Simulation summary

Task: estimate the r2SCAN on r2SCAN+rVV10 geometries result for an unsupported 5-cation-layer HfO2 (-111) slab cleaved from the monoclinic P21/c phase (2 H2O adsorbed on each surface per 44 Å² cell) (remark: the same calculation in r2SCAN+rVV10 missed its lab check).
Answer: surface formation energy (mean of both faces, relative to the crystal and free H2O at 0 K) 0.22 J/m^2 and reaction energy per H2O taken up by the bare film (negative if exothermic) -1.416 eV

Q: What does one-shot HSE06 on r2SCAN+rVV10 orbitals and geometries give for an unsupported 5-cation-layer Hf0.5Zr0.5O2 (-111) slab cleaved from the monoclinic P21/c phase (ordered in alternate Hf and Zr planes, lattice relaxed in the film plane, areas from the initial cut, zero adsorbate coverage) (remark: not checked against measurements)?
A: The surface formation energy (mean of both faces) is 1.05 J/m^2 and the E − E(bulk monoclinic P21/c) is 289.6 meV per cation.